{"compound": "gaseous trichlorosilane (SiHCl3)", "system": "Cl atom (bonded to Si; one of 3 alike), isolated molecule", "method": "all-electron r2SCAN ΔSCF on r2SCAN+rVV10 geometries", "Cl 2p3/2 core-electron binding energy shift (ΔCEBE) relative to Cl bound to H in an isolated HCl molecule [eV]": -0.76}
{"compound": "InGaZnO4 (amorphous, low density, 4.75 g/cm³)", "system": "metal with a share of the trapped electrons at interstitial H (charge -1; with two electrons trapped on metals)", "method": "r2SCAN ΔSCF", "remark": "not checked against measurements; a learned potential made the glass; without the cell's charged background, about 0.2 eV higher per unit of positive charge; some sites may ionize in a larger cell; some sites aren't minima in HSE06; some sites include a lasting rearrangement of the glass; most sites are probably less stable than at charge +1", "Zn 2p ⟨ΔEb⟩ over 8 Zn sites (zero at the mean Zn binding energy of the film without defects) [eV]": -0.15, "minimum Zn 2p core-level binding-energy shift over 8 Zn sites (relative to the Zn mean in the defect-free film) [eV]": -0.43, "highest Zn 2p core-level shift among 8 Zn sites, relative to the mean Zn 2p binding energy of the defect-free film [eV]": 0.23}
{"compound": "Al GB diffusion, Σ5 (001) twist boundary in fcc Cu", "method": "RPBE", "remark": "the same calculation in r2SCAN missed its lab check; may depend on the cell's width", "relative energy of the Al interstitial or interstitialcy, referenced to the most stable Al state there [eV]": 0.54}
{"compound": "zinc-blende GaAs", "space_group": "F-43m", "system": "interstitial Ti, charge +2, spin 1, about C3v symmetry, nucleus: Ga with 4 As at 2.44 to 2.49 Å, 4.7 Å from the atom with the most spin, mean of 6 alike", "method": "DD-PBE0 on HSE06 geometries", "net unpaired spin inside the atomic Voronoi polyhedron [electrons]": 0.005}
{"compound": "Cl on O's site in amorphous In-Zn oxide (In:Zn = 1:2)", "system": "at an O site originally bonded to Zn at 1.96 Å, Zn at 2.03 Å, In at 2.06 Å, In at 2.46 Å", "method": "HSE06 (relaxed in HSE06)", "remark": "a learned potential made the glass; not checked against measurements; one site in one model; one of its charges may have a lower form; the ion has left its site, so it's more like an interstitial near a neutral vacancy; includes a lasting rearrangement of the glass", "Ec − ε(+/−) [eV]": -0.53}
{"compound": "GaAlAs2 (P-4m2) with a substitutional S concentration of 3.4×10²⁰/cm³ (1.56% of As lattice sites)", "system": "ordered alloy, periodic array of neutral dopants, at the undoped r2SCAN lattice, no spin-orbit coupling", "method": "r²SCAN", "remark": "the same calculation in HSE06 missed its lab check", "Burstein–Moss shift of the undoped host at the same electron concentration in the rigid-band approximation [eV]": 0.312, "electron optical mass (pristine host, rigid-band model, same carrier concentration) [m_0]": 0.277, "unscreened ħω_p (undoped host, rigid bands, same electron concentration) [eV]": 1.31}
{"compound": "monoclinic ZrO2", "space_group": "P21/c", "system": "F_{O}-Si_{Zr} complex, charge -1, on the O site with 4 Zr at 2.15 to 2.27 Å", "method": "r²SCAN", "Bader effective charge of an individual Zr atom at a distance of 4.0 Å from the defect center [e]": 2.63, "Bader effective charge of an individual Zr atom at a distance of 4.1 Å from the defect center [e]": 2.65, "Bader effective charge of an individual O atom at a distance of 4.9 Å from the defect center [e]": -1.36, "Bader effective charge of an individual O atom at a distance of 5.3 Å from the defect center [e]": -1.30}
{"compound": "reaction CN* → C* + N* on Al/Co-terminated CoAl(110) precovered with 4.4 N per nm²", "system": "0.91 nm² cell", "method": "r2SCAN+rVV10//rev-vdW-DF2", "remark": "the same calculation in rev-vdW-DF2 missed its lab check on clean surfaces' barriers; the surface itself rearranges; the energy of spin polarization is rev-vdW-DF2's; the slab's lower magnetic state isn't used", "activation energy from the adsorbed reactant [eV]": 2.50, "TS energy shift, covered minus clean surface, gas-referenced [eV]": 0.67}